DFT results

Within PBE0-D3(BJ), the gas-phase reaction In(NiPr2)3 → In(NiPr2)2 + NiPr2 is found to have an In-N bond distance to the departing ligand in the reactant complex of 2.063 Å, a Wiberg-Mayer bond order to the leaving group (total) of 0.79, a relaxed stretching force constant of the bond being broken of 221 N/m, a Bader charge of the leaving ligand in the reactant of -0.55 e and an electronic dissociation energy to frozen fragments of 242 kJ mol⁻¹.
the gas-phase reaction In(NH2)(NMe2)2 → In(NH2)(NMe2) + NMe2 was studied in PBE0-D3(BJ), where its In-N bond distance to the departing ligand in the reactant complex equals 2.014 Å, its Wiberg-Mayer bond order to the leaving group (total) equals 0.88, its relaxed stretching force constant of the bond being broken equals 293 N/m, its Bader charge of the leaving ligand in the reactant equals -0.54 e and its electronic dissociation energy to frozen fragments equals 236 kJ mol⁻¹.
Within PBE0-D3(BJ), the gas-phase reaction InMe2(NHtBu) → InMe2 + NHtBu is found to have an In-N bond distance to the departing ligand in the reactant complex of 2.030 Å, a Wiberg-Mayer bond order to the leaving group (total) of 0.97, a relaxed stretching force constant of the bond being broken of 273 N/m, a Bader charge of the leaving ligand in the reactant of -0.56 e and an electronic dissociation energy to frozen fragments of 300 kJ mol⁻¹.
the gas-phase reaction In(NMe2)(OH)2 → In(OH)2 + NMe2 was studied in PBE0-D3(BJ), where its In-N bond distance to the departing ligand in the reactant complex equals 1.988 Å, its Wiberg-Mayer bond order to the leaving group (total) equals 0.92, its relaxed stretching force constant of the bond being broken equals 328 N/m, its Bader charge of the leaving ligand in the reactant equals -0.49 e and its electronic dissociation energy to frozen fragments equals 235 kJ mol⁻¹.
the gas-phase reaction InMe2(NiPr2) → InMe2 + NiPr2 was studied in PBE0-D3(BJ), where its In-N bond distance to the departing ligand in the reactant complex equals 2.040 Å, its Wiberg-Mayer bond order to the leaving group (total) equals 0.94, its relaxed stretching force constant of the bond being broken equals 264 N/m, its Bader charge of the leaving ligand in the reactant equals -0.55 e and its electronic dissociation energy to frozen fragments equals 276 kJ mol⁻¹.
the gas-phase reaction InCl2(NHEt) → InCl2 + NHEt was studied in PBE0-D3(BJ), where its In-N bond distance to the departing ligand in the reactant complex equals 1.999 Å, its Wiberg-Mayer bond order to the leaving group (total) equals 0.95, its relaxed stretching force constant of the bond being broken equals 253 N/m, its Bader charge of the leaving ligand in the reactant equals -0.44 e and its electronic dissociation energy to frozen fragments equals 265 kJ mol⁻¹.